Simulation summary

HISS run on a-HfO2/a-InGa3Zn2O8 interface with a nearby oxygen vacancy, distance from interface 1 into the amorphous InGa3Zn2O8: 2.5 Å (remark: one site in one model; a metastable level in HSE06; the glass itself may hold the carrier; the same calculation in HSE06 missed its lab check) finished: (+1/0) charge transition level above the VBM of amorphous InGa3Zn2O8 = 2.89 eV
HSE06 run on an O vacancy with added N near the interface of amorphous Al2O3 on amorphous InGa3Zn2O8, 0.8 Å into the amorphous InGa3Zn2O8 from interface 2 (remark: one site in one model; a metastable level; includes a wider rearrangement of the stack; this method missed its lab check) finished: (+2/+1) charge transition level above the VBM of amorphous InGa3Zn2O8 = 1.14 eV